DFT results

crystal, symmetry, case, method, remark, result
layered perovskite distrontium ruthenate, -, "(001) plane strained biaxially by -2.25%, remaining dimensions unchanged", PBEsol, -, mean density of states in a window of roughly ±0.2 eV centred on E_F 0.410 states/eV per atom; strain energy per atom 19.29 meV/atom; mean biaxial stress (tension positive) -10.72 GPa
cubic Al-Cu compound AlCu, Pm3̄m, at 8 gigapascals, optB86b-vdW, -, mean density of states in a window of roughly ±0.2 eV centred on E_F 0.300 states/eV per atom
δ-SnAu, -, "(112̄0) plane strained biaxially by -4.5%, remaining dimensions unchanged", PBEsol, -, mean density of states in a window of roughly ±0.2 eV centred on E_F 0.309 states/eV per atom; ⟨v_F⟩ 11.38 10⁵ m/s; strain energy per atom 70.10 meV/atom; mean biaxial stress (tension positive) -12.59 GPa
LiAlSn2O6, P4/mmm, -, PBE, doubtful, mean density of states in a window of roughly ±0.2 eV centred on E_F 0.074 states/eV per atom
InS, F-43m, at 1.5 GPa, r2SCAN+rVV10, -, mean density of states in a window of roughly ±0.2 eV centred on E_F 0.591 states/eV per atom; ⟨v_F⟩ 4.605 10⁵ m/s
monoclinic tin molybdenum sulfide SnMoS₄, Cm, ε_biax = -4.5% in the (100) plane, PBE+D3(BJ), -, mean density of states in a window of roughly ±0.2 eV centred on E_F 0.339 states/eV per atom; strain energy per atom 41.97 meV/atom; mean biaxial stress (tension positive) -7.947 GPa
ZrVS4, P-6m2, +1% biaxial strain in the (0001) plane, PBE+D3(BJ), -, mean density of states in a window of roughly ±0.2 eV centred on E_F 0.351 states/eV per atom; spin polarisation in the vicinity of the Fermi level -50.97 %; maximum site-projected spin moment 0.741 μ_B; strain energy per atom 2.299 meV/atom; mean biaxial stress (tension positive) 1.897 GPa
monoclinic titanium platinum nickel silicide TiPt₂NiSi₄, Pm, ε_biax = +1.6% in the (010) plane, PBEsol, -, mean density of states in a window of roughly ±0.2 eV centred on E_F 0.621 states/eV per atom; strain energy per atom 4.470 meV/atom; mean biaxial stress (tension positive) 2.813 GPa
Pb2SnNbO6, P4/mmm, at 12 GPa, PBEsol, -, mean density of states in a window of roughly ±0.2 eV centred on E_F 0.495 states/eV per atom
monoclinic ordered Ta₀.₂₅Nb₀.₇₅N, C2/m, at 10 gigapascals, SCAN, -, mean density of states in a window of roughly ±0.2 eV centred on E_F 0.355 states/eV per atom
tetragonal hafnium chromium carbide HfCrC₂, P4/mmm, -, WC, not the ground state, mean density of states in a window of roughly ±0.2 eV centred on E_F 0.540 states/eV per atom; ⟨v_F⟩ 3.057 10⁵ m/s; spin polarisation in the vicinity of the Fermi level 60.48 %; maximum site-projected spin moment 1.720 μ_B
rhombohedral copper antimony ditelluride, R3m, -, AM05, -, mean density of states in a window of roughly ±0.2 eV centred on E_F 0.426 states/eV per atom; ⟨v_F⟩ 3.963 10⁵ m/s